Calculated properties

Ir(CH<sub>2</sub>CHCH<sub>2</sub>)(CO)(ads) on Ir(100) was studied in rev-vdW-DF2, where its shortest bond from adsorbate Ir to surface Ir equals 2.62 Å, its shortest bond from adsorbate C to surface Ir equals 2.13 Å, its longest Ir-C bond length within the adsorbate equals 2.46 Å, its Ir-H bond length within the adsorbate equals 1.92 Å, its C-H bond length within the adsorbate equals 1.18 Å and its longest C-C bond length within the adsorbate equals 1.50 Å. Within r2SCAN+rVV10, La-doped antipolar orthorhombic Pbca Hf<sub>0.75</sub>Zr<sub>0.25</sub>O<sub>2</sub> with 6.25% La on the cation sites and 1.56% charge-compensating O vacancies on the O sites (stress-free, one quasi-random Hf23Zr7La2O63 cell) is found to have an effective coordination number of La of 6.5, a mean bond length of La of 2.386 Å, an effective coordination number of Hf of 6.7, a mean bond length of Hf of 2.132 Å, an effective coordination number of Zr of 6.7 and a mean bond length of Zr of 2.149 Å. Within optB88-vdW//rev-vdW-DF2, Co(acac)3 adsorbed on Co/Si-terminated CoSi(100) precovered with 10.2 H per nm² (1.56 nm² cell, acac: acetylacetonate) (remark: the same calculation in rev-vdW-DF2 missed its lab check on clean surfaces) is found to have an adsorption energy (negative if bound) of -0.92 eV. Re on Ga's site in InGaZnO4 (P2/m) (Ga and Zn ordered in rows, charge +1, spin 3/2, about C1 symmetry, nucleus: Ga with 5 O at 1.85 to 2.21 Å, 3.5 Å from the atom with the most spin) was studied in DD-PBE0 on HSE06 geometries (remark: the isotropic part lacks core polarization), where its isotropic ⁶⁹Ga hyperfine coupling a equals 72.0 MHz and its axial ⁶⁹Ga hyperfine coupling b (A∥ = a + 2b) equals 2.55 MHz. A Si atom (bonded to 2 H and 2 N) of intact adsorbed SiH2(NHtBu)2 on Ru(0001) surface with a 1/4 ML p(2×2) oxygen adlayer in hcp hollow sites (coverage 0.57 per nm²) was studied in r2SCAN+rVV10 (remark: at best metastable, as a reacted form is lower), where its shortest bond length Si-H equals 1.48 Å, its longest bond length Si-H equals 1.59 Å, its shortest bond length Si-N equals 1.69 Å, its longest bond length Si-N equals 1.71 Å and its height above the adsorbate-free surface's top heavy atom equals 1.9 Å. Within r2SCAN+rVV10 on r2SCAN geometries, the recoil ejection of H2O from the surface of rearranged form of amorphous HfO2 with F, then modified (added HF: 1.7 per nm²) (kick along the outward normal to the group H2O as a whole, which has 1 O-Hf bond to the surface and whose O lies 0.58 Å below the highest atom, 1.19 nm² cell at 0 K) (remark: not checked against measurements; a learned potential made the glass) is found to have a frozen-atom removal energy (to take neutral H2O far away with every atom frozen) of 1.91 eV. Within HSE06 ΔSCF on r2SCAN geometries, an Ag substitutional on Ti in rutile (TiO<sub>2</sub>) (charge +1, atom: O with 2 Ti at 1.95 to 2.01 Å and 1 Ag at 2.00 Å, 2.0 Å from the defect) (remark: such values missed their lab check; metastable, as the same atoms form a lower defect) is found to have a core-level O 1s binding-energy shift (relative to the perfect crystal) of 0.14 eV. interstitial O near the interface of orthorhombic Hf0.5Zr0.5O2(100) on amorphous SiO2 (1.2 Å into the amorphous SiO2 from interface 1, bonded to 1 O + 1 Si at charge +2, bonded to 1 Hf + 1 Si at charge -2, Fermi level at the VBM of orthorhombic Hf0.5Zr0.5O2, against O2 molecules) was studied in r2SCAN (remark: one site in one model; includes a wider rearrangement of the stack; the defect moves or rebonds away from this site; its depth differs with its charge; not checked against measurements), where its formation energy (charge +1) equals -0.09 eV. Within r2SCAN on HSE06 geometries, a Ni substitutional on Zn in zincite (ZnO) (charge 0, spin 1, about Cs symmetry, nucleus: O with 4 Zn at 1.97 to 1.98 Å, 4.97 Å from the atom with the most spin, mean of 2 alike) is found to have a quadrupole coupling eQVzz/h of ¹⁷O of -0.14 MHz and a net spin on the atom (in its Voronoi cell) of 0.003 electrons. An In atom (neighbours O at 2.08, 2.10, 2.11, 2.14 and 2.63 Å; H at 1.98 Å; nearest metal In at 3.31 Å; 1.98 Å from the defect) at an O vacancy holding two H (charge +2; as one H on metal and a hydroxyl; the missing O was bonded to 3 In and 1 Zn; nearest metals In at 2.1 Å, In at 2.1 Å, In at 2.6 Å, Zn at 2.9 Å and In at 3.2 Å) in non-crystalline In-Zn oxide of metal composition In:Zn = 2:1 was studied in r2SCAN ΔSCF (remark: not checked against measurements; a learned potential made the glass; without the cell's charged background, about 0.2 eV higher per unit of positive charge), where its core-level In 3d binding-energy shift (relative to its element's mean in the defect-free film) equals -0.18 eV. Within HSE06, a Hf substitutional on Al next to a Zr substitutional on Al in 2H-AlN (charge -1, spin 1/2, about Cs symmetry) is found to have a net spin on all the Al atoms of 0.22 electrons, a net spin on all the Hf atoms of 0.20 electrons, a net spin on all the N atoms of 0.28 electrons and a net spin on all the Zr atoms of 0.30 electrons. Within PBEsol ΔSCF on r2SCAN+rVV10 geometries, an O atom (in C5H2F6O2; bonded to H and C; donating an H bond to O) of reacted hexafluoroacetylacetone (enol) (inserted into a surface Si-Si bond) on Si(100)-(2×1) with the dangling bond of every dimer atom saturated by one F (coverage 0.85 per nm²) (remark: not checked against measurements; other products may be lower) is found to have a core-level O 1s binding-energy shift (relative to O bonded to H and C in gaseous Hhfac) of -1.18 eV. Within HSE06//r2SCAN+rVV10, H/InP(110) with 10.9 H atoms nm⁻² adsorbed on the originally clean surface (1.47 nm² cell) (remark: a rebuilt layer, which a real surface needn't reach; r2SCAN+rVV10 missed its lab check on level shifts) is found to have a shift of the vacuum level from the unmodified surface (against the potential deep in the slab) of -0.67 eV. the reaction CH3NHCCH* → CH3NCCH* + H* on Al/Cu-terminated θ-CuAl2(101) was studied in r2SCAN+rVV10//rev-vdW-DF2 (remark: the same calculation in rev-vdW-DF2 missed its lab check; the surface itself rearranges), where its activation barrier from the adsorbed reactant equals 1.37 eV and its energy of the transition state relative to the gas-phase reactant equals -1.52 eV. a shorted capacitor of polar (Pca21) Hf0.5Zr0.5O2 (111) between Rh(111) electrodes (6 cation planes thick, ordered alloy, fcc Rh strained to fit the film, abrupt single-domain model, polarization counted from cubic fluorite, with 1 O added for each outermost cation at its top interface, polarized away from the top interface) was studied in RPBE on r2SCAN+rVV10 geometries (remark: the same calculation in HSE06 missed its lab check), where its electron barrier (interface that the polarization points away from) equals 2.50 eV, its electron barrier (interface that the polarization points toward) equals 1.95 eV, its hole barrier (interface that the polarization points away from) equals 1.56 eV and its hole barrier (interface that the polarization points toward) equals 2.12 eV. Within HSE06, a near-interface V_Si at SiO<sub>2</sub>/relaxed Si<sub>0.25</sub>Ge<sub>0.75</sub>(001) (1.0 Å into the Si0.25Ge0.75 from interface 1, at a site bonded to 1 Ge + 1 O + 2 Si) (remark: one site in one model; includes a wider rearrangement of the stack; not converged with the cell's size; this method missed its lab check) is found to have a vertical level above valence band of Si0.25Ge0.75 (charge -1 to -2) of 0.88 eV, a relaxation energy after the vertical transition (charge -1 to -2) of 0.26 eV, a vertical level above valence band of Si0.25Ge0.75 (charge -2 to -1) of 0.42 eV, a relaxation energy after the vertical transition (charge -2 to -1) of 0.21 eV and a mass-weighted displacement ΔQ between the charge states (-1/-2) of 3.0 amu^½ Å. interstitial O near the interface of amorphous Al2O3 on amorphous In3GaZn2O8 (2.6 Å into the amorphous In3GaZn2O8 from interface 2, bonded to 1 O + 1 Zn at charge +1, bonded to 1 Ga + 1 In + 1 Zn at charge -2) was studied in HSE06 (remark: one site in one model; the glass itself may hold the carrier; its depth differs with its charge; this method missed its lab check), where its transition level above valence band of amorphous In3GaZn2O8 (0/-2) equals 1.36 eV, its transition level below conduction band of amorphous In3GaZn2O8 (0/-2) equals 0.91 eV, its transition level above valence band of amorphous Al2O3 (0/-2) equals 1.85 eV and its transition level below conduction band of amorphous Al2O3 (0/-2) equals 3.59 eV. Within PBEsol on HSE06 geometries, a Si substitutional on Ga next to a Ga monovacancy in cubic GaP (charge +1, spin 3/2, about Cs symmetry, nucleus: P with 4 Ga at 2.36 to 2.37 Å, 6.7 Å from the atom with the most spin, mean of 2 alike) (remark: the ground state is unsure; not a gapped ground state in this method; the isotropic part lacks core polarization; in a test radical the isotropic part was over 25% off the all-electron value) is found to have an isotropic ³¹P hyperfine coupling a of 11.5 MHz and an axial ³¹P hyperfine coupling b (A∥ = a + 2b) of 5.59 MHz. A Ru atom (in a molecule with no bond to the surface; bonded to 10 C) of intact adsorbed (2,4-dimethylpentadienyl)(ethylcyclopentadienyl)ruthenium on β-Si<sub>3</sub>N<sub>4</sub> (0001) with surface densities of 6.0 nm⁻² for NH<sub>2</sub> and 6.0 nm⁻² for NH (coverage 0.67 per nm²) was studied in r2SCAN ΔSCF on r2SCAN+rVV10 geometries (remark: its lab check passed, but had no case like this; its calibration, in a metal, may not carry over; less sure for a transition metal in a compound), where its core-level Ru 3d5/2 binding energy (from the vacuum level of the adsorbate-free surface, calibrated to one measured line) equals 285.02 eV. N_O point defect close to the interface of amorphous Al<sub>2</sub>O<sub>3</sub> on amorphous InGa<sub>3</sub>Zn<sub>2</sub>O<sub>8</sub> (0.7 Å into the amorphous Al2O3 from interface 1, at a site bonded to 3 Al, Fermi level at the VBM of amorphous InGa3Zn2O8, against N2 molecules and O2 molecules) was studied in HSE06 (remark: one site in one model; includes a wider rearrangement of the stack; not checked against measurements), where its formation energy (charge +2) equals 2.18 eV. Within TASK on r2SCAN geometries, W-doped Zn<sub>2</sub>SnO<sub>4</sub> (P<sub>4122</sub>), 25% W_Sn, 3.1×10²¹ cm⁻³ (periodic array of neutral dopants, at the undoped r2SCAN lattice, no spin-orbit coupling) (remark: not checked against measurements) is found to have a calculated mean energy of the majority-spin impurity band in the gap (above the valence band edge) of 2.67 eV, a calculated bottom of the majority-spin impurity band in the gap (above the valence band edge) of 2.49 eV, a calculated top of the majority-spin impurity band in the gap (above the valence band edge) of 2.82 eV, a filling of the majority-spin impurity band in the gap of 100 %, a share on W of the majority-spin impurity band in the gap of 73 % and a share on W's neighbors of the majority-spin impurity band in the gap of 16 %. Within rev-vdW-DF2, the reaction Al(C2H5)3Cl* + ZrCl3* → Al(C2H5)2Cl* + Zr(C2H5)Cl3* on Al-terminated D023-ZrAl3(110) (remark: this method missed its lab check; the saddle is only one stage's, and another may be higher; DFT didn't follow the whole path) is found to have an activation barrier from the separately adsorbed reactants of 0.32 eV. Within rev-vdW-DF2, the band of the O-H stretch of OH bonded to Si (one mode per cell) at the reacting site after the step O-HfI3* + H2O → O-HfI2(OH)* + HI (earlier: HfI4 binds at O-H and loses I as HI) on hydroxylated α-cristobalite SiO<sub>2</sub>(101) (single silanols, 4.9 OH/nm²) (1.6 nm² cell) (remark: not checked against measurements; the product may have lower forms) is found to have an infrared intensity (per cell, field normal to the surface) of 2.7 km/mol. Within RPBE + transition-state theory with a kT/h prefactor, a Ge dangling bond (backed by two Ge and one O) near the interface of GeO2 on Ge(001) (0.9 Å into the Ge from interface 1, total charge 0, reaction: among the atoms of Ge-H + HCl, a step that breaks Ge-H and O-H and forms Ge-Cl and H-H) (remark: one path at one site in one model; a more direct path may be much lower; the products have a lower arrangement; not checked against measurements) is found to have a log10 of the zero-point-corrected reverse rate per second (at 125 °C) of 10.4 and a log10 of the zero-point-corrected reverse rate per second (at 400 °C) of 11.6.